First-principles data

formula & method & remark & 0 K thermochemical threshold energy [eV] \\
\hline
the gas-phase ion-pair formation e⁻ + GaCl3(AsH3) → GaCl2(AsH3)⁺ + Cl⁻ + e⁻ & ωB97M-V//ωB97X-D3(BJ) & not checked against measurements & 7.48 \\
the gas-phase dissociative electron attachment e⁻ + HfCl3(NiPr2) → HfCl2(NiPr2)⁻ + Cl & B2GP-PLYP-D3(BJ)//ωB97X-D3(BJ) & not checked against measurements & 4.64 \\